Crystal  Case  Theory  Remark  Solute energy relative to that at its most favourable site in bulk Mo (negative values indicate a segregation tendency) [eV]
O solute occupying an interstitial site at a Σ75 (3 -4 0)/(2 -11 10) asymmetric boundary in bcc Mo, θ = 52.2°  site ranked 3 of 142 from the most stable by a learned potential, 0.67 solute atoms per nm²  r²SCAN  not checked against measurements  -2.74